DFT results

r²SCAN predicts that the (111) tetragonal CaC2 surface in P42/mnm has an E_surf of 0.27 J/m².

r²SCAN predicts that the (21-30) surface of Cs35Au36 in P-6m2 has an E_surf of 0.24 J/m².

r²SCAN gives the (10-1) monoclinic KBC2O6 surface in C2 an E_surf of 0.60 J/m².

r²SCAN gives the (210) cubic CaCoH3 surface in Pm-3m an E_surf of 1.32 J/m².

r²SCAN gives the (111) surface of Mn3B2 in Cmmm an E_surf of 2.24 J/m².

r²SCAN gives the (10-13) hexagonal Mn4GaGe surface in P-6m2 an E_surf of 1.40 J/m².

r²SCAN gives the (11-23) rhombohedral Mg2Sc3TiS8 surface in R-3m (remark: may be polar) an E_surf of 0.84 J/m².

r²SCAN gives the (10-12) hexagonal ScZn2 surface in P63/mmc an E_surf of 1.48 J/m².

r²SCAN gives the (100) tetragonal LiAlGeSe4 surface in I-4 an E_surf of 0.49 J/m².

r²SCAN predicts that the (210) cubic NaPF6 surface in Fm-3m has an E_surf of 0.20 J/m².

r²SCAN+rVV10 gives the (102) surface of Cu2GaBS4 in I-42m an E_surf of 0.59 J/m².

r²SCAN+U predicts that the (101) monoclinic CrWF6 surface in P21/m has an E_surf of 0.82 J/m².

r²SCAN+rVV10 predicts that the (102) surface of NO2 in Pnma (remark: perhaps lowered by a distortion) has an E_surf of 0.11 J/m².

r²SCAN gives the (20-25) surface of Pd15P2 in R-3 an E_surf of 1.44 J/m².

r²SCAN+rVV10 predicts that the (11-1) monoclinic K3TiMn2As3S surface in Cm (remark: may be polar) has an E_surf of 0.54 J/m².

r²SCAN+rVV10 gives the (0001) surface of LiZn2ScS4 in P-3m1 (remark: may be polar) an E_surf of 1.37 J/m².

r²SCAN predicts that the (10-1) monoclinic Nd2TiVO6 surface in P21/c has an E_surf of 1.51 J/m².

r²SCAN predicts that the (10-12) hexagonal GaTi3N2 surface in P63/mmc has an E_surf of 1.96 J/m².

r²SCAN+U gives the (10-10) B8 MnO surface an E_surf of 1.07 J/m².

r²SCAN+rVV10 predicts that the (101) tetragonal BaAu2Ge surface in I-42d has an E_surf of 0.31 J/m².

r²SCAN gives the (100) monoclinic Mn22RuB6 surface in Cm an E_surf of 2.15 J/m².

r²SCAN predicts that the (101) orthorhombic YCoAl4 surface in Pmma (treated as non-magnetic) has an E_surf of 1.56 J/m².

r²SCAN predicts that the (212) tetragonal Mn2Pd2B surface in P4/mmm has an E_surf of 1.08 J/m².

r²SCAN predicts that the (001) cubic Ta surface in Fm-3m has an E_surf of 2.56 J/m². Experimentally, Ta (bcc, Im-3m) has a mean surface energy of 2.8 J/m².

r²SCAN gives the (20-21) hexagonal CrAs surface in P63/mmc an E_surf of 1.47 J/m².

r²SCAN+U gives the (113) monoclinic CuNi4O5 surface in C2/m an E_surf of 1.16 J/m².

r²SCAN gives the (20-1) monoclinic Si2B11P surface in Cm (remark: may be polar) an E_surf of 2.61 J/m².

r²SCAN predicts that the (11-1) monoclinic Ta5Ni6Sn6 surface in Cm (treated as non-magnetic) has an E_surf of 1.96 J/m².

r²SCAN+rVV10 gives the (13-1) surface of LaTh2Sb3Te in Cc (remark: may be polar) an E_surf of 1.05 J/m².

r²SCAN+rVV10 gives the (011) orthorhombic CoBr2 surface in Pna21 (remark: may be polar) an E_surf of 0.43 J/m².

r²SCAN predicts that the (111) surface of WNiBe in Pnma (no spin) has an E_surf of 3.44 J/m².

r²SCAN predicts that the (011) orthorhombic SrLaTiMoO6 surface in Pmmm (remark: perhaps lowered by a distortion) has an E_surf of 1.44 J/m².